First-principles data

We ran PBEsol on HSE06 geometries on the complex formed by a nitrogen dopant on an oxygen site and a tin dopant on a hafnium site in m-hafnium dioxide (charge 0, spin 1/2, on the O site with 3 Hf at a mean 2.08 Å, about C1 symmetry, nucleus: Hf with 6 O at 2.04 to 2.25 Å and 1 N at 2.19 Å, 2.19 Å from the atom with the most spin) (remark: this charge is never the stable one; the isotropic part lacks core polarization) and found that its ¹⁷⁷Hf Fermi contact hyperfine interaction is -20.3 MHz and its ¹⁷⁷Hf anisotropic hyperfine parameter b (A∥ = a + 2b) is -0.60 MHz.